- Fe3RuAl8 [Immm]: DFT-r2SCAN average nearest-neighbor distance around Fe (CN = 14) 2.702 Å